Ir(CH3C(O)CC(CH3)O) adsorbed on Ir(211) | rev-vdW-DF2 | shortest bond from adsorbate Ir to surface Ir: 2.54 Å | shortest bond from adsorbate O to surface Ir: 2.05 Å | shortest bond from adsorbate C to surface Ir: 2.08 Å | longest C-C bond length within the adsorbate: 1.52 Å | longest C-O bond length within the adsorbate: 1.41 Å | Ir-O bond length within the adsorbate: 1.91 Å